Computed values

Calculations on the point defect V(Te) (q = 0) (site 5 of 6) in a sheet of Bi5SbSe3Te6 (supercell size: 30 atoms) with DFT-PBEsol (remark: doubtful) yield an EA of 4.44 eV.
With DFT (r2SCAN), we obtain for the (110) surface of NaAgC2 (P4/mmm) (15.8 Å film) an EA of 3.79 eV.